Computed values

| Compound | Space group | Method | Bulk modulus [GPa] |
|---|---|---|---|
| YPd2Al3 | P6/mmm | DFT (PBEsol) | 124 |
| Ba2Sc2O5 | #12 | DFT (PBEsol) | 86 |